Calculated properties

## MgRhCuSn (F-43m)
BEEF-vdW results
stiffness matrix element C44: 64.45 GPa
Poisson's ratio (Hill): 0.367

## ScAgPtZn (F-43m, cubic)
PBEsol results
stiffness matrix element C44: 56.57 GPa
unscreened plasma energy averaged over polarisation directions: 5.986 eV
product of resistivity and electron mean free path, averaged over directions: 9.411 10⁻¹⁶ Ω m²
Poisson's ratio (Hill): 0.399

## TlHCl2 (R-3m)
BEEF-vdW results
stiffness matrix element C44: -0.59 GPa

## AlZr$_2$Au$_3$ (P4/mmm, tetragonal)
PET-OMAD-S (machine-learned potential) results
stiffness matrix element C44: 67.00 GPa
Poisson's ratio (Hill): 0.388

## LiZrRhSn (F-43m, cubic)
PBEsol results
stiffness matrix element C44: 95.48 GPa
Poisson's ratio (Hill): 0.275
isotropic aggregate V$_P$: 5.381 km s⁻¹
transverse acoustic velocity v$_T$ in polycrystalline form: 2.997 km s⁻¹
Debye temperature derived from elastic moduli: 391.5 K

## InGdPtGe$_2$ (I-4m2, tetragonal)
r2SCAN results
stiffness matrix element C44: -7.17 GPa
maximum spin magnetic moment on a single atom: 7.123 Bohr magnetons

## Ag2ZnSnTe4 (I-42m)
PBEsol results
stiffness matrix element C44: 21.21 GPa
Poisson's ratio (Hill): 0.357
isotropic aggregate V$_P$: 3.310 km s⁻¹
transverse acoustic velocity v$_T$ in polycrystalline form: 1.560 km s⁻¹
Debye temperature derived from elastic moduli: 166.1 K

## V$_3$Ta$_5$ (P4/mmm, tetragonal)
PET-OMat-S (machine-learned potential) results
stiffness matrix element C44: 20.83 GPa
Poisson's ratio (Hill): 0.427
isotropic aggregate V$_P$: 3.993 km s⁻¹
transverse acoustic velocity v$_T$ in polycrystalline form: 1.428 km s⁻¹
Debye temperature derived from elastic moduli: 189.7 K

## KZnSH (R-3m, rhombohedral)
PET-MAD-S 1.6 (machine-learned potential) results
stiffness matrix element C44: 26.73 GPa
Poisson's ratio (Hill): 0.241
isotropic aggregate V$_P$: 4.749 km s⁻¹
transverse acoustic velocity v$_T$ in polycrystalline form: 2.773 km s⁻¹
Debye temperature derived from elastic moduli: 340.3 K

## CaScAg2Pb2 (P-3m1)
PET-OMat-S (machine-learned potential) results
stiffness matrix element C44: 18.83 GPa
Poisson's ratio (Hill): 0.312
isotropic aggregate V$_P$: 3.030 km s⁻¹
transverse acoustic velocity v$_T$ in polycrystalline form: 1.583 km s⁻¹
Debye temperature derived from elastic moduli: 180.7 K

## HfTiCu (P4/nmm, tetragonal)
MACE-MPA-0 (machine-learned potential) results
stiffness matrix element C44: 71.93 GPa
Poisson's ratio (Hill): 0.317
isotropic aggregate V$_P$: 4.352 km s⁻¹
transverse acoustic velocity v$_T$ in polycrystalline form: 2.252 km s⁻¹
Debye temperature derived from elastic moduli: 290.9 K

## SbPO$_5$ (P4/nmm, tetragonal)
SevenNet-0 (machine-learned potential) results
stiffness matrix element C44: 61.03 GPa
highest Γ-point phonon frequency of the simulation cell: 1058 1/cm
Poisson's ratio (Hill): 0.265
isotropic aggregate V$_P$: 7.372 km s⁻¹
transverse acoustic velocity v$_T$ in polycrystalline form: 4.168 km s⁻¹
Debye temperature derived from elastic moduli: 604.7 K

## CeNI (P4/nmm, tetragonal)
MACE-MPA-0+D3(BJ) (machine-learned potential) results
stiffness matrix element C44: 14.66 GPa
Poisson's ratio (Hill): 0.203

## TiIrAgGa (F-43m, cubic)
PBEsol results
stiffness matrix element C44: 70.32 GPa
unscreened plasma energy averaged over polarisation directions: 3.803 eV
product of resistivity and electron mean free path, averaged over directions: 11.05 10⁻¹⁶ Ω m²
Poisson's ratio (Hill): 0.437

## VCoSi (F-43m)
LDA results
stiffness matrix element C44: 122.7 GPa
Poisson's ratio (Hill): 0.275
isotropic aggregate V$_P$: 7.880 km s⁻¹
transverse acoustic velocity v$_T$ in polycrystalline form: 4.387 km s⁻¹
Debye temperature derived from elastic moduli: 626.3 K

## ordered LiMg$_{0.5}$Zn$_{0.5}$Sb (P-4m2, tetragonal)
PET-OMat-S (machine-learned potential) results
stiffness matrix element C44: 27.17 GPa
Poisson's ratio (Hill): 0.241
isotropic aggregate V$_P$: 4.141 km s⁻¹
transverse acoustic velocity v$_T$ in polycrystalline form: 2.418 km s⁻¹
Debye temperature derived from elastic moduli: 279.4 K

## LaYCu$_2$Se$_4$ (P-3m1, trigonal)
PBEsol results
stiffness matrix element C44: -1.58 GPa

## LiYPtSn (F-43m, cubic)
PBEsol results
stiffness matrix element C44: 75.39 GPa
Poisson's ratio (Hill): 0.269
isotropic aggregate V$_P$: 4.417 km s⁻¹
transverse acoustic velocity v$_T$ in polycrystalline form: 2.482 km s⁻¹
Debye temperature derived from elastic moduli: 311.7 K

## V4SiC2S (P-6m2)
PET-OMat-S (machine-learned potential) results
stiffness matrix element C44: 148.3 GPa
Poisson's ratio (Hill): 0.239
isotropic aggregate V$_P$: 8.067 km s⁻¹
transverse acoustic velocity v$_T$ in polycrystalline form: 4.723 km s⁻¹
Debye temperature derived from elastic moduli: 694.0 K

## LiZnPtSn (F-43m, cubic)
PBEsol results
stiffness matrix element C44: 60.26 GPa
Poisson's ratio (Hill): 0.377

## GaBNAs (P-6m2, hexagonal)
rev-vdW-DF2 results
stiffness matrix element C44: 6.42 GPa
Poisson's ratio (Hill): 0.252

## Zr$_2$S (P6$_3$/mmc, hexagonal)
PET-OMAD-S (machine-learned potential) results
stiffness matrix element C44: 56.02 GPa
Poisson's ratio (Hill): 0.311
isotropic aggregate V$_P$: 5.389 km s⁻¹
transverse acoustic velocity v$_T$ in polycrystalline form: 2.823 km s⁻¹
Debye temperature derived from elastic moduli: 348.1 K

## LiMoCl$_6$ (R-3, rhombohedral)
PET-OMat-S (machine-learned potential) results
stiffness matrix element C44: 6.97 GPa
Poisson's ratio (Hill): 0.244
isotropic aggregate V$_P$: 2.853 km s⁻¹
transverse acoustic velocity v$_T$ in polycrystalline form: 1.661 km s⁻¹
Debye temperature derived from elastic moduli: 189.2 K

## Mg5STe4 (I-4m2)
PET-OMAD-S (machine-learned potential) results
stiffness matrix element C44: 16.74 GPa
Poisson's ratio (Hill): 0.354
isotropic aggregate V$_P$: 3.892 km s⁻¹
transverse acoustic velocity v$_T$ in polycrystalline form: 1.850 km s⁻¹
Debye temperature derived from elastic moduli: 197.7 K